1. Cu3Mn2 (space group No. 12), (001) biaxial strain, ε = +1%: MACE-MPA-0 (machine-learned potential) energy difference ΔE with respect to the unstrained lattice 1.027 meV/atom, direction-averaged in-plane stress σ_ip (positive for tension) 1.216 GPa